Calculated properties

With ωB97M-V//r2SCAN+rVV10, we obtain for SiCl<sub>4</sub> on a fluorinated monoclinic ZrO<sub>2</sub>(001) slab with 7.5 F in bridging sites per nm² (coverage 0.93 per nm², reacted: split into SiCl3 (on O and Zr) and Cl (on Zr), 1 Si-Cl bond opened) (remark: not checked against measurements; other products may be lower) a reactive adsorption energy from the gas (negative if exothermic) of -1.72 eV.
With r²SCAN, we obtain for a Ga atom (bonded to 4 O; 3.35 Å from the defect) at interstitial H (charge -1; as a hydroxyl; nearest metals Ga at 2.7 Å, Zn at 2.7 Å, In at 2.9 Å, In at 2.9 Å and In at 3.1 Å) in amorphous In-Ga-Zn-O (In:Ga:Zn = 2:2:1) (remark: such values missed their lab check; a learned potential made the glass; metals trap two of the electrons, and in HSE06 such forms are almost never as stable as charge +1) a quadrupole coupling C_Q of ⁷¹Ga of -13.7 MHz and a field-gradient asymmetry η of 0.47.
With r²SCAN, we obtain for a Ga atom (bonded to 4 O; 3.07 Å from the defect) at interstitial H (charge -1; as a hydroxyl; nearest metals Ga at 2.5 Å, Ga at 2.5 Å, Zn at 2.6 Å, Zn at 2.7 Å and Ga at 3.1 Å) in amorphous Ga-Zn oxide (Ga:Zn = 2:1) (remark: such values missed their lab check; a learned potential made the glass; metals trap two of the electrons, and in HSE06 such forms are almost never as stable as charge +1; includes a lasting rearrangement of the glass) a quadrupole coupling C_Q of ⁷¹Ga of -8.3 MHz and a field-gradient asymmetry η of 0.79.
Calculations on the etch step (*O)SiCl3 + HCl(g) + H2O(g) → *OH + H2O(g) + SiCl4(g) (HCl breaking the last Si-O back bond, with H2O as the proton's relay; once the site has reacted with 1 HCl) on low-quartz SiO<sub>2</sub> (0001) surface covered with geminal silanols at 9.7 OH groups per nm² (A<sub>cell</sub> = 1.44 nm²) with transition-state theory on rev-vdW-DF2//r2SCAN+rVV10 (remark: r2SCAN+rVV10 missed its lab check on barriers; a lower adsorbed state, with the proton already passed, may exist) yield a log10 of the rate constant of crossing the barrier in s⁻¹ (from the adsorbed state, 25 °C) of -6.2, a log10 of the rate constant of crossing the barrier in s⁻¹ (from the adsorbed state, 250 °C) of 1.8 and a log10 of the rate constant of crossing the barrier in s⁻¹ (from the adsorbed state, 600 °C) of 6.1.
With HSE, we obtain for the Cu<sub>Ga</sub> defect in beta-gallium sesquioxide (most favourable atomic arrangement for each defect charge) (remark: not checked against measurements) a transition level above valence band (+1/0) of 0.33 eV, a pressure coefficient of the transition level's height above the valence band (+1/0) of -12 meV/GPa and a pressure coefficient of the transition level's depth below the conduction band (+1/0) of 58 meV/GPa.
With LDA, we obtain for HfO<sub>2</sub>:Be (Pca2₁, 6.25% cation-site substitution, 3.12% of O sites vacant for charge balance) (cell and ions relaxed to zero stress, single Hf<sub>30</sub>Be<sub>2</sub>O<sub>62</sub> SQS cell, single-domain state, 1 along the long axis, 3 along P measured from the fluorite phase) (remark: not checked against measurements) an elastic constant C11 of 365 GPa, an elastic constant C22 of 384 GPa, an elastic constant C33 of 387 GPa, an elastic constant C23 of 135 GPa, an elastic constant C13 of 125 GPa and an elastic constant C12 of 148 GPa.
With HISS, we obtain for a Ga vacancy with added 2 H near the interface of amorphous SiO2 on amorphous InGaZnO4 (model 2) (2.4 Å into the amorphous InGaZnO4 from interface 1) (remark: one site in one model; a metastable level in HSE06; the defect moves or rebonds away from this site; includes a wider rearrangement of the stack; the same calculation in HSE06 missed its lab check) a transition level above valence band of amorphous InGaZnO4 (+3/+2) of 1.74 eV, a transition level above valence band of amorphous InGaZnO4 (+2/+1) of 1.63 eV and a transition level above valence band of amorphous InGaZnO4 (+1/0) of 2.51 eV.
Calculations on interstitial O in amorphous In-Ga oxide (In:Ga = 2:1) (at a site where it rests at charge 0 as a peroxide ion, with O bonded to In at 2.10 Å, In at 2.12 Å, and O bonded to In at 2.27 Å, In at 2.33 Å) with HISS (remark: a learned potential made the glass; not checked against measurements, and a related check on crystals missed; one site in one model) yield a transition level below conduction band (0/-2) of 1.21 eV and a transition level above valence band (0/-2) of 2.26 eV.
Calculations on interstitial N in alpha-Al2O3 [R-3c] (charge -1) with r²SCAN yield a Bader charge of O (one atom 3.5 Å from the defect's centre) of -1.65 e and a Bader charge of Al (one atom 5.3 Å from the defect's centre) of 2.50 e.
Calculations on a 2-atom Mo cluster on monolayer WSe2 with r2SCAN+rVV10 (remark: this method missed its lab check; reactions weren't searched for, so a lower one may exist) yield an energy of a form that breaks surface bonds, relative to the lowest intact form of -2.85 eV.
With PBE0-D3(BJ)/SMD//B3LYP-D4, we obtain for the aqueous cleavage of the Si-H bond of Si(GeH3)3-H (a cluster model of SiGe) by water (3 further explicit waters, in pure water, associative path) (remark: this method missed its lab check) a Gibbs energy barrier at 25 °C (largest rise from the reactants or any minimum reached first) of 130.5 kJ/mol and a log10 of the Eyring rate per bond in s⁻¹ (25 °C, in pure water) of -10.1.
Calculations on the gas-phase ion-pair formation e⁻ + SiMe(OMe)2 → SiMe(OMe)⁺ + OCH3⁻ + e⁻ with r2SCAN-D4//ωB97X-D3(BJ) (remark: not checked against measurements) yield a thermochemical threshold energy at 0 K of 9.66 eV.
With optB88-vdW//rev-vdW-DF2, we obtain for SiBr3CH3 adsorbed on Si-terminated Mo3Si(110) (remark: the same calculation in rev-vdW-DF2 missed its lab check; an adsorbed state has a lower form, perhaps behind a barrier) an adsorption energy (negative if bound) of -0.72 eV and a formation energy (against CH4(g), SiH4(g), HBr(g) and H2(g)) of -3.04 eV.
With r²SCAN, we obtain for the H<sub>i</sub> defect in diamond cubic elemental silicon (in the q = +1 charge state) (remark: rough, as an atom is too loosely held to be harmonic) an on-site force constant of H (softest direction) of 0.3 eV/Å², an on-site force constant of H (intermediate direction) of 0.3 eV/Å² and an on-site force constant of H (stiffest direction) of 16.6 eV/Å².
With TASK on r2SCAN+rVV10 geometries, we obtain for 2H-stacked WS<sub>2</sub> (P63/mmc) in which tantalum substitutes for 4.17% of the tungsten atoms (impurity density 7.7×10²⁰ cm⁻³) (periodically doped bulk layered solid, neutral dopants, cell held at the pristine r2SCAN+rVV10 size and shape, no spin-orbit interaction) (remark: the same calculation in HSE06 missed its lab check) a calculated change in the band gap (undoped host with as many holes in jellium) of 0.005 eV, an optical effective mass (undoped host with as many holes in jellium) of 0.761 m_e and a unscreened plasma energy (undoped host with as many holes in jellium) of 1.18 eV.
With r2SCAN molecular dynamics, we obtain for one impact of a neutral 35 eV Ar atom on bare Cu(111) (incident along the normal, on a line that passes 0.71 Å from Cu at the top and 1.90 Å from Cu at the top, slab at 0 K, depths below the host's highest atom, negative above it) (remark: one trajectory, not a mean) a kinetic energy of the slab (at 29.8 fs) of 17.03 eV, a kinetic energy of the slab (at 43 fs) of 17.06 eV, a kinetic energy of the slab (at 69 fs) of 14.52 eV, a kinetic energy of the slab (at 81.4 fs) of 14.93 eV, a kinetic energy of the slab (at 93.6 fs) of 12.02 eV and a kinetic energy of the slab (at 118 fs) of 9.03 eV.